Simulation summary

Si(100)-(2×1), with one NH2 and one H on each dimer, and every NH2 on the same side of the row, band of the symmetric Mo-O stretch of O bonded to Mo (one mode per cell) at the reacting site after the step N-H* + MoO2Cl2 → N-MoO2Cl* + HCl, 1.2 nm² cell by DFT-PBEsol (remark: the product may have lower forms) → average length of the stretching bonds 1.698 Å
bare Ge(100), with buckled dimers (p(2×2)), band of the Hf-Cl stretch of Cl bonded to Hf (2 modes per cell) at the reacting site after the step HfCl4 → HfCl3* + Cl*, 1.3 nm² cell by rev-vdW-DF2 (remark: the product may have lower forms) → average length of the stretching bonds 2.311 Å
(0001)-oriented β-Si3N4 with 6.0 NH2 and 6.0 NH surface species per nm², band of the N-H stretch of NH bonded to two Si (one mode per cell) at the reacting site after the step N-HfCl3* + NH3 → N-HfCl2(NH2)* + HCl (earlier: HfCl4 binds at N-H and loses Cl as HCl), computational cell 1.5 nm² in area by DFT-PBEsol (remark: the product may have lower forms) → average length of the stretching bonds 1.029 Å
amorphous SiO2 with 4.1 OH per nm², band of the C-H stretch of CH2 bonded to C and N (the lower in wavenumber of 2 such; one mode per cell) at the reacting site after the step O-H* + O-Hf(NEtMe)3* → (O)2Hf(NEtMe)2* + HNEtMe (earlier: Hf(NEtMe)4 binds at O-H and loses NEtMe as HNEtMe), 1.5 nm² cell by rev-vdW-DF2 (remark: one small patch, and a learned potential made the glass; the product may have lower forms) → average length of the stretching bonds 1.110 Å